Computed values

crystal  space group  functional  remark  mixing energy relative to CuAlSe2 and CuGaSe2 in the I-42d structure [meV atom⁻¹]
Cu2AlGaSe4  I-4  PBE0+D3(BJ)  doubtful: it includes the strain energy of another functional's geometry  0.925